{"formula": "ErAl₃B₄O₁₂", "sg": "R32", "case": "neutral missing boron atom (VB) (site 1 of 2), 40 atoms per supercell", "xc": "r2SCAN meta-GGA", "total magnetic moment per cell [μ_B]": 9, "maximum atom-resolved spin moment [μ_B]": 2.965}
{"formula": "MgNiSi(100) slab", "sg": "P4/nmm", "case": "film thickness 9.6 Å", "xc": "r2SCAN meta-GGA", "mean NN distance [Å]": 2.389, "geometric slab thickness excluding atomic radii [Å]": 7.972, "min. internuclear distance [Å]": 2.220}
{"formula": "RbKS(010) slab", "sg": "Pnma", "case": "film thickness 9.9 Å", "xc": "HSE06 hybrid DFT", "VBM depth below vacuum [eV]": 3.6}
{"formula": "In3Al2P5", "sg": "C2/m", "xc": "r2SCAN meta-GGA", "lattice parameter a [Å]": 12.51, "lattice parameter b [Å]": 3.757, "c [Å]": 9.260}
{"formula": "tungsten(IV) telluride", "sg": "P6̄m2", "case": "2D slab, layer count 2", "xc": "TASK", "average electron effective mass [m_0]": 0.29}
{"formula": "MgLa₂Ge₂", "sg": "P4/mbm", "case": "neutral lanthanum self-interstitial (Laᵢ), 30 atoms per supercell", "xc": "GGA-PBEsol", "average DOS within approximately ±0.4 eV of the Fermi level [states/eV per atom]": 0.471}
{"formula": "SnSiTe₃", "sg": "P3̄1m", "xc": "rev-vdW-DF2", "average DOS within approximately ±0.4 eV of the Fermi level [states/eV per atom]": 0.362}
{"formula": "Hg₂Zn₄S₅Se", "sg": "P3m1", "case": "indium substitutional on mercury (InHg) (site 1 of 2), on 1 of 6 sublattice sites", "xc": "HSE06 hybrid DFT", "remark": "doubtful", "energy of substitution [eV]": 0.2}
{"formula": "Mg₃CdZn₂S₆", "sg": "Cm", "case": "neutral cadmium antisite on the zinc site (CdZn) (site 2 of 2), 36 atoms per supercell", "xc": "GGA-PBEsol", "calculated width of the largest electronic gap close to EF [eV]": 2.118, "calculated highest occupied to lowest unoccupied eigenvalue gap [eV]": 2.118}
{"formula": "Cs3KAg2As2", "sg": "Pm", "xc": "GGA-PBEsol", "ΔEf [eV atom⁻¹]": -0.4}
{"formula": "TaNb₂Mo₂Si₁₀(001) slab", "sg": "Fmmm", "case": "film thickness 11.4 Å", "xc": "GGA-PBEsol", "average DOS within approximately ±0.2 eV of the Fermi level [states/eV per atom]": 0.523}
{"formula": "Cu2SnS3", "sg": "Fdd2", "case": "(010) surface, 5.7 Å film", "xc": "GGA-PBEsol", "EA [eV]": 4.9}